According to HSE, an isolated sheet of monoclinic ordered WSe0.5Te1.5 (space group P21/m) (2-layer-thick film) has an EA of 3.41 eV. According to HISS+SOC, a (11-20) slab of hexagonal Ga2CuAuO4 (space group P-6m2) (slab thickness = 6.0 Å) has an EA of 3.43 eV.